{"compound": "Ge₅Sn", "space_group": "P2/m", "system": "under biaxial strain of -1.2% in the (001) plane", "method": "LDA", "density of states within about 0.4 eV of the Fermi level [states/eV per atom]": 0.068}
{"compound": "ordered NbTi₃Si₃.₅Ge₀.₅", "space_group": "Pmmm", "method": "LAK", "density of states within about 0.4 eV of the Fermi level [states/eV per atom]": 0.534}
{"compound": "La₅Bi₃", "space_group": "P6₃/mcm", "method": "r2SCAN", "remark": "doubtful", "density of states within about 0.4 eV of the Fermi level [states/eV per atom]": 0.960}
{"compound": "ordered FeSn₀.₂₅Ge₁.₇₅", "space_group": "Amm2", "system": "+2% (100) biaxial strain, out-of-plane dimension fixed", "method": "PBEsol", "density of states within about 0.4 eV of the Fermi level [states/eV per atom]": 0.549, "spin polarisation near the Fermi level [%]": -24.15, "largest spin moment on one atom [μB]": 1.355, "energy relative to the unstrained cell [meV/atom]": 10.79, "mean in-plane stress, positive in tension [GPa]": 5.917}